Calculated properties

DFT-r2SCAN predicts that Li2MgGeS4 [Pc, no. 7] has a magnetization M of 0.00 μ_B/atom.
r2SCAN+U predicts that MgNiMnO4 [P4_122, no. 91] has a maximum local moment m_max of 2.61 μB, a spontaneous magnetization of 0.16 T and a magnetic energy difference ΔE = E_other − E_FM (lowest-energy other order) of -18 meV per magnetic atom.
Measurements on La2CdO2Se2 (P42/nmc) find a band gap of 3.3 eV (tetragonal, approximate). DFT-r2SCAN gives La2CdO2Se2 [P42/nmc] a theoretical E_gap of 2.57 eV.
DFT-r2SCAN gives ThNi2Si [R-3m, no. 166] a magnetization M of 0.00 μ_B/atom.
r2SCAN+rVV10 gives P4O9 [R-3c, no. 167] an atomic volume of 12.2 Å³ per atom.
DFT-r2SCAN predicts that HfVSi [I4/mmm] has a calculated density of 8.99 g/cc, an energy above the convex hull of competing phases of 20 meV atom⁻¹, a cohesive energy of the solid of 6.00 eV per atom and a DOS at the Fermi level of 0.46 per eV per atom.
DFT-PBE predicts that AgNiF3 [Pm-3m, no. 221] has an enthalpy of formation of -1.38 eV per atom.
r2SCAN+rVV10 gives Y2CI2 [R-3m, no. 166] an energy per unit area required to peel a layer from the bulk of 16.1 meV/Å².
DFT-r2SCAN predicts that Er3Rh5Al2 [R-3m, no. 166] has an enthalpy of formation of -0.98 eV per atom.
HSE06 with spin-orbit coupling predicts that LiScCuGa [F-43m] has a difference between the direct and fundamental band gaps (HSE06+SOC) of 0.70 eV and a HSE06 band gap reduction due to spin-orbit coupling of 0.00 eV.
r2SCAN+D4 gives BiSb [Cmc2_1, no. 36] (spin-unpolarized) an enthalpy of formation of 0.03 eV per atom.
r2SCAN+rVV10 gives CsAlCl4 [Pnma, no. 62] an enthalpy of formation of -2.15 eV per atom.
PBEsol, harmonic predicts that ArNi2F6 [Fd-3m, no. 227] has a lowest non-acoustic phonon frequency at Γ using the PBEsol functional (negative values denote imaginary modes) of 74 cm-1, a highest Γ-point phonon frequency without LO-TO splitting (PBEsol) of 554 cm-1, a min ω_ph(q) over cell-doubling q (PBEsol, < 0 if imaginary) of 54 cm-1, a largest imaginary phonon frequency from PBEsol (shown as negative, 0 if none) of 0 cm-1, a PBEsol highest phonon frequency ω_max of 554 cm-1 and a PBEsol mean phonon frequency ⟨ω⟩ of 271 cm-1.
DFT-r2SCAN predicts that KCr3O8 [C2/m, no. 12] has a maximum local moment m_max of 2.22 μB, a spontaneous magnetization of 0.00 T and a magnetic energy difference ΔE = E_other − E_FM (lowest-energy other order) of -12.2 meV per magnetic atom.
DFT-r2SCAN predicts that Ag3Mn2O8 [C2/m, no. 12] has a maximum local moment m_max of 0.56 μB, a spontaneous magnetization of 0.07 T, an absolute spin polarisation at the Fermi level of 100 % and a magnetic energy difference ΔE = E_other − E_FM (lowest-energy other order) of 24 meV per magnetic atom.
DFT-r2SCAN gives Ti2N2S [P63/mmc] an enthalpy of formation of -1.61 eV per atom.
r2SCAN+rVV10 gives VNBr2 [Imm2, no. 44] a magnetization M of 0.00 μ_B/atom.
DFT-r2SCAN gives Rb2Ni(PO4)(OH) [Cc, no. 9] (remark: the magnetic order is undecided) a magnetization M of 0.20 μ_B/atom.
DFT-r2SCAN predicts that KLi2SrH6 [Fm-3m, no. 225] has a calculated density of 2.12 g/cc, a cohesive energy of the solid of 2.24 eV per atom and a DOS at the Fermi level of 0.243 per eV per atom.
DFT-r2SCAN predicts that CaZr2H7 [I41md] has a magnetization M of 0.00 μ_B/atom.
DFT-r2SCAN gives TiTaB4 [R-3m] a magnetization M of 0.00 μ_B/atom.
DFT-r2SCAN gives MgSiN2 [R-3m, no. 166] a magnetization M of 0.00 μ_B/atom.
DFT-r2SCAN gives BaNi3Ge3 [Pm-3n, no. 223] an atomic volume of 19.8 Å³ per atom.
r2SCAN+rVV10 gives CsC8P [C2/m] an enthalpy of formation of -0.03 eV per atom.
DFT-r2SCAN predicts that Cs5MnO4 [P-1] has an enthalpy of formation of -1.45 eV per atom.
DFT-r2SCAN predicts that CsMnF4 [Pbam, no. 55] has a maximum spin polarization of the current over all directions of 0.0 %, a largest altermagnetic splitting between spin-up and spin-down bands of 0.00 eV, a mean altermagnetic band splitting of 0.000 eV and an altermagnetic (AM) stabilisation energy ΔE = min(E_non-AM) − min(E_AM) of -52.8 meV per magnetic atom.
DFT-r2SCAN predicts that BaHgZnSb2 [Pnma, no. 62] has an atomic volume of 29.9 Å³ per atom.
DFT-r2SCAN gives KMnAlAs2 [I-4m2] a calculated density of 3.77 g/cc and a cohesive energy of the solid of 3.36 eV per atom.
the learned potential PET-MAD, at its own relaxed structure and not DFT's predicts that La2BeSb4 [P-4m2, no. 115] has a MLFF-relaxed volume of 27.40 Å³ per atom, a formation energy after relaxation with a machine-learned potential only of -0.900 eV per atom and a ΔE_hull from MLFF-only structural relaxation of -18 meV atom⁻¹.
DFT-r2SCAN gives Cs2Ca2TeO6 [C2/m] a calculated density of 4.61 g/cc, an energy above the convex hull of competing phases of 29 meV atom⁻¹ and a cohesive energy of the solid of 4.41 eV per atom.
RPBE against the same mixture gives LuZrNS2 [P2_1/c, no. 14] (compare: mixture) a RPBE energy relative to the mixture of competing phases of 99 meV atom⁻¹.
DFT-PBE gives Sr2CaN6 [C2/m, no. 12] an enthalpy of formation of -0.47 eV per atom.